{"compound": "NiPd", "space_group": "R-3m", "system": "double counting: fixed, kelvin: 600", "method": "PBEsol+DMFT at 600 K with a fixed double counting", "spectral weight on magnetic ions normalised to the total at the poorer edge of the DMFT energy gap, assigned 0 if there is no gap or a broad band sets it [%]": 0.00}
{"compound": "LBO (LiB3O5)", "space_group": "Pna21", "method": "a fit to the RPA's screening (on r2SCAN's bands)", "inverse screening length [Å⁻¹]": 1.46}
{"compound": "Ta2Cr3Pd7", "space_group": "P-3m1", "method": "r²SCAN", "bulk modulus K [GPa]": 176}
{"compound": "Ga(HF2)F2", "space_group": "P21/c", "method": "PET-MAD, harmonic, on a structure that the potential relaxed and DFT didn't", "MLIP-predicted lowest ω_opt(Γ) (< 0 if imaginary) [cm⁻¹]": 98, "highest Γ-point phonon frequency without LO-TO splitting (machine-learning potential) [cm⁻¹]": 1516, "lowest phonon frequency at cell-doubling wavevectors from a machine-learning potential (negative if imaginary) [cm⁻¹]": 34, "MLIP minimum phonon frequency ω_min (negative if imaginary, otherwise 0) [cm⁻¹]": 0, "upper limit of the phonon spectrum predicted by an ML potential [cm⁻¹]": 1895, "mean phonon frequency ⟨ω⟩ (MLIP) [cm⁻¹]": 465}
{"compound": "SrLa2CuO5", "space_group": "P4/mmm", "method": "r²SCAN", "net spin moment [μB/atom]": 0.00}
{"compound": "ZrNbMoS5", "space_group": "P1", "method": "r2SCAN+rVV10", "atomic volume [A^3/atom]": 18.7}
{"compound": "Bi2MnHfS6", "space_group": "Pmn21", "method": "r2SCAN+rVV10", "largest site-resolved magnetic moment [μ_B]": 4.24, "magnetisation μ0M [T]": 0.00, "FM stabilisation energy against the most favourable competing order [meV per magnetic atom]": -16}
{"compound": "SnVO2", "space_group": "P21/c", "method": "r2SCAN+U+rVV10", "atomic volume [A^3/atom]": 15.0}
{"compound": "Ti5Ga3O", "space_group": "P63/mcm", "method": "r²SCAN", "remark": "the magnetic order is undecided", "largest site-resolved magnetic moment [μ_B]": 0.38, "magnetisation μ0M [T]": 0.00, "Fermi-level spin polarization magnitude [%]": 0.00, "FM stabilisation energy against the most favourable competing order [meV per magnetic atom]": -4}
{"compound": "PtZr2O6", "space_group": "P42/mnm", "method": "HSE06", "calculated energy band gap [eV]": 2.64}
{"compound": "YScZrO5", "space_group": "P1", "method": "r²SCAN", "E_form [eV atom⁻¹]": -3.82}
{"compound": "NiCr2ZrO6", "space_group": "P2/c", "method": "r2SCAN+U", "atomic volume [A^3/atom]": 10.1}